At the r²SCAN with a full core hole level, an O atom (neighbours Ga at 1.80 Å (which has 4 O), Zn at 1.88 Å (4 O), Zn at 1.95 Å (5 O)) in amorphous InGaZnO4 of low density (5.53 g/cm³) (defect-free, quenched sample 5, 1 eV broadening, energy scale calibrated to ZnO's measured peak) (remark: such values missed their lab check; a learned potential made the glass) shows a rising-edge energy at 0.25 Mb in the O K-edge absorption spectrum of 532.16 eV, an O K-edge XAS intensity-weighted average energy (IWAE, 528–548 eV) of 538.56 eV, an E_peak (O K-edge XAS, peak 1 of 2) of 534.5 eV and a photon energy of O K-edge absorption peak 2 of 2 of 538.6 eV.
At the r²SCAN with a full core hole level, an O atom (neighbours Zn at 1.87 Å (which has 4 O), Ga at 1.88 Å (5 O), Zn at 1.95 Å (4 O)) in amorphous Ga-Zn oxide (Ga:Zn = 2:1) (defect-free, quenched sample 8, 1 eV broadening, energy scale calibrated to ZnO's measured peak) (remark: such values missed their lab check; a learned potential made the glass) shows a rising-edge energy at 0.25 Mb in the O K-edge absorption spectrum of 531.99 eV, an O K-edge XAS intensity-weighted average energy (IWAE, 528–548 eV) of 538.94 eV, an E_peak (O K-edge XAS, peak 1 of 3) of 535.0 eV, a photon energy of O K-edge absorption peak 2 of 3 of 542.3 eV and an O K-edge XAS peak energy E_peak (3rd of 3) of 547.2 eV.